First-principles data

compound; space group; functional; remark; energy of mixing from Al2PAs and Ga2PAs in the R3m structure [meV/atom]
AlGaPAs; R3m; GFN1-xTB (tight binding); doubtful: the cell and its end members may not have kept one structure; -32.38